Calculated properties

When Sm$_2$Rh$_6$BC in Fm$\bar{3}$m, No. 225 is calculated with HISS (remark: doubtful: it includes the strain energy of another functional's geometry), the mixing energy relative to SmRh$_3$C and SmRh$_3$B in the Pm$\bar{3}$m structure is -4.639 meV/atom.